First-principles data

## L12 Fe3Pt [Pm-3m], -3% biaxial strain in the (111) plane
DFT-HSE06 results
net magnetic moment μ: 2.5 μ_B/atom
experiment: unstrained Fe3Pt (Cu3Au (L1_2) type, ordered, Pm-3m): saturation moment per atom 2.2 μB (extrapolated to 0 K, magnetization)

## Mn3HgS2Se2 [R3m, rhombohedral]
DFT-HSE06 results
remark: not the ground state
net magnetic moment μ: 1.9 μ_B/atom

## ScFePt2 [C2/m]
DFT-r2SCAN results
net magnetic moment μ: 0.7 μ_B/atom

## MnCr2Se4 [P-1]
DFT-PBEsol results
net magnetic moment μ: 0.0 μ_B/atom

## MnRu2Sb [Fm-3m]
HISS results
net magnetic moment μ: 1.1 μ_B/atom

## CrNi5 [P4/mmm, tetragonal]
DFT (LDA) results
net magnetic moment μ: 0.3 μ_B/atom

## BaRhCl6 [R-3m]
AM05+SOC results
net magnetic moment μ: 0.0 μ_B/atom

## Mg2Mn5Se2Te5 [R3m]
DFT-HSE06 results
remark: not the ground state
net magnetic moment μ: 1.8 μ_B/atom